| formula | system | method | remark | result |
|---|---|---|---|---|
| bare Cu(110) surface | ordered monolayer of the carboxylic acid C13H26O2 (R-COOH → RCOO* + ½ H2, R = dodecyl), packing density 5.58 molecules/nm², 1 per supercell | rev-vdW-DF2 | not checked against measurements; a thicker slab binds a little more weakly | per-molecule reaction energy ΔEr (from the uncoated surface and gaseous reactant, ΔEr < 0 favorable) -2.02 eV; area-normalized reaction energy with respect to the uncoated substrate and the vapor (negative values favorable) -11.3 eV/nm² |
| hydroxylated (101) face of α-cristobalite SiO₂ with 4.9 OH nm⁻² present as single silanols | band of the O-H stretch of hydrogen-bonded OH bonded to Si (the lower in wavenumber of 2 such; one mode per cell) at the reacting site before the step Zr-O-H* + HfCl4 → Zr-O-HfCl3* + HCl (earlier: ZrCl4 binds at O-H and loses Cl as HCl, then H2O replaces the grafted group's Cl with OH, releasing HCl (three times)), simulation cell of 1.6 nm² | rev-vdW-DF2 | not checked against measurements | IR band intensity per simulation cell (electric field along the surface normal) 88 km/mol |